Q: What does r2SCAN meta-GGA give for tetragonal LiAlSiO4 in I-4, No. 82?
A: The computed band gap is 6.00 eV.

Q: What does HSE06 hybrid DFT give for tetragonal Ba2ReO4 in I4/mmm, No. 139?
A: The computed band gap is 2.22 eV.

Task: estimate the HSE06 hybrid DFT result for monoclinic CdZn(OH)4 in Pm, No. 6.
Answer: computed band gap 3.83 eV

Task: estimate the an optimally tuned hybrid with spin-orbit coupling result for orthorhombic CsCuO in Cmcm, No. 63.
Answer: computed band gap 3.08 eV

Q: What does DD-r²SCANH with spin-orbit coupling give for orthorhombic BaAlO(BO3) in P212121, No. 19?
A: The computed band gap is 7.99 eV.

Q: What does HSE06 hybrid DFT give for orthorhombic BaSbBr in Pnma, No. 62?
A: The computed band gap is 0.00 eV.

Task: estimate the GW (G₀W₀@r²SCAN) result for rhombohedral Si9Sb in R3m, No. 160 (start: r²SCAN).
Answer: computed band gap 1.11 eV

Q: What does GW (G₀W₀@r²SCAN) give for trigonal ordered Cs0.5Na2.5As in P3m1, No. 156 (start: r²SCAN)?
A: The computed band gap is 0.61 eV.

Q: What does r²SCAN+rVV10 give for triclinic Hg3SCl2 in P-1, No. 2?
A: The computed band gap is 2.18 eV.

Task: estimate the GGA-PBE result for BaPt2Be2 in I4/mmm.
Answer: computed band gap 0.00 eV

Q: What does HSE06 hybrid DFT give for tetragonal CsZn4P3 in P4/mmm, No. 123?
A: The computed band gap is 0.90 eV.

Task: estimate the r²SCAN+rVV10 result for C15 GdMg2.
Answer: computed band gap 0.00 eV